First-principles data

rhombohedral In2 Te3 (101̄1) surface [R3̄c], thickness t = 9.2 Å; PBEsol; specific surface energy 0.05 J m-2
MgZr3O [Pm-3m], neutral Zr-on-Mg antisite, 35-atom cell, from the pure elements; r²SCAN; formation enthalpy -0.55 eV
cubic Cr16 Mo3 Nb4 V1 [P4̄3m]; r²SCAN; average DOS within approximately ±0.4 eV of the Fermi level 1.187 states/eV per atom; mixing energy relative to NbVCr₄ and NbMoCr₄ in the F4̄3m structure 0.216 meV atom⁻¹
TaMo2CrN2 [P4mm], W substituting for Ta, 1 in 4; PET-OMat-S (machine-learned potential); ΔE_sub 1.82 eV
perovskite ZnGeO₃ [Pnma]; HSE06; theoretical width of the largest electronic gap close to EF 4.003 eV; theoretical gap between the highest occupied and lowest unoccupied levels 4.003 eV
orthorhombic Co3 Mn2 Ni2 Pt1 [Cmmm]; AM05; magnetization M 1.53 μB per atom
trigonal Ti2 V5 W5 [P3m1]; LDA; average DOS within approximately ±0.4 eV of the Fermi level 1.222 states/eV per atom
rhombohedral Ga4 Pt1 Ru3 [R3̄m], cadmium on the gallium site (Cd_Ga) (14-fold site), substituted fraction x = 1/16; MACE-MPA-0 (machine-learned potential); ΔE_sub 1.62 eV
tetragonal Mo1 Ta1 (110) surface [I4/mmm], thickness t = 8.0 Å; PBEsol; average DOS within approximately ±0.2 eV of the Fermi level 1.075 states/eV per atom
hexagonal La1 P1 Pd1 (112̄0) surface [P6₃/mmc], thickness t = 4.2 Å; PET-MAD-S 1.6 (machine-learned potential); specific surface energy 1.24 J m-2
tetragonal C2 Nb2 V1 [P4/mbm]; r²SCAN; elastic constant C33 492.4 GPa; elastic constant C44 148.7 GPa; mixing energy relative to Nb₃C₂ and V₃C₂ in the P4/mbm structure -66.15 meV atom⁻¹; polycrystalline Poisson's ratio ν (Hill average) 0.264; polycrystalline P-wave velocity 7.960 km s⁻¹; transverse sound velocity vt of the polycrystalline aggregate 4.506 km s⁻¹
rock salt ScS, manganese on the scandium site (Mn_Sc), substituted fraction x = 1/16; optB88-vdW; average DOS within approximately ±0.4 eV of the Fermi level 0.555 states/eV per atom; spin polarization near the Fermi level -7.99 %; cell spin magnetic moment 4.239 Bohr magnetons; max. atomic spin moment ms 3.930 Bohr magnetons
tetragonal As2 Fe4 Y1 (100) surface [P4₂/mnm], thickness t = 7.1 Å; HISS; magnetization M 1.53 μB per atom
trigonal F2 Hf1 O6 P2 [P3̄m1]; LDA (remark: doubtful: it includes the strain energy of another functional's geometry); formation energy from the elements -3.10 eV per atom
BaMgO2 [P3121]; HSEsol; elastic constant C44 46.35 GPa; polycrystalline Poisson's ratio ν (Hill average) 0.293; polycrystalline P-wave velocity 5.546 km s⁻¹; transverse sound velocity vt of the polycrystalline aggregate 2.999 km s⁻¹; Debye temperature derived from elastic moduli 391.7 K
orthorhombic Al1 Cu1 Hg2 Se4 [Pmn2₁]; PBEsol; cell volume per atom 24.8 Å^3/atom
Cu, substitutional molybdenum dopant (Mo_Cu), substituted fraction x = 1/27; OFR2 (remark: doubtful); cell spin magnetic moment 1.839 Bohr magnetons
MoCo2 [P63/mmc], (10-10) surface, 4.0 Å film; PBEsol+DMFT; highest long-lived on-site d-electron moment in the paramagnetic (PM) phase 0.607 Bohr magnetons; max. d-shell μ_inst 1.818 Bohr magnetons; mass enhancement m*/m 1.649
monoclinic Hg1 O7 V2 Zn1 [C2]; vdW-DF3-opt1 (remark: doubtful: it includes the strain energy of another functional's geometry); mixing energy relative to Zn₂V₂O₇ and Hg₂V₂O₇ in the C2/m structure -5.349 meV atom⁻¹
Nb3Ru4Al [P4/mmm], neutral Nb vacancy (14-fold site), 32-atom cell, from the pure elements; PET-OMAD-S (machine-learned potential); formation enthalpy 1.14 eV
tetragonal Ir2 La1 Mg4 (100) surface [P4₂/mnm], thickness t = 12.6 Å; vdW-DF-C09; average DOS within approximately ±0.2 eV of the Fermi level 0.473 states/eV per atom
face-centered cubic Zr; LDA; average DOS within approximately ±0.4 eV of the Fermi level 1.499 states/eV per atom
trigonal F6 Ga1 Na1 Sr1 [P312]; PBEsol; formation energy from the elements -3.14 eV per atom
rhombohedral ordered Ga₀.₈Al₀.₂As₀.₈Sb₀.₂ [R3m], neutral gallium vacancy (V_Ga) (site 1 of 4), 30-atom supercell, elemental reference states; HSE06 (remark: doubtful: it includes the strain energy of another functional's geometry); formation enthalpy 3.64 eV